Q: What does MACE-MPA-0+D3(BJ) (machine-learned potential) give for AlGaO₃ [R32]?
A: The E_f is -2.7 eV atom⁻¹.

Q: What does r2SCAN+D3(BJ) give for GeSSe [P2/m]?
A: The E_f is -0.3 eV atom⁻¹.